First-principles data

| Formula | System | Theory | Remark | q (E_VBM ≤ EF ≤ E_CBM, Al0.25Ga0.75N) [e] |
|---|---|---|---|---|
| N dangling bond (backed by three Ga) with added H near the interface of Al2O3 on Al0.25Ga0.75N(0001) | 1.2 Å into the Al0.25Ga0.75N from interface 2, the N face, (000-1), of Al0.25Ga0.75N against Al2O3 | r2SCAN meta-GGA | one site in one model; shallow levels aren't counted; a lower structure may be missing | 0.00 |